Simulation summary

Task: estimate the GGA-PBE result for ZnCd3Te4 (space group Pm-3m) (remark: doubtful: it includes the strain energy of another functional's geometry).
Answer: mixing energy relative to CdTe and ZnTe in the Fm-3m structure 20.93 meV atom⁻¹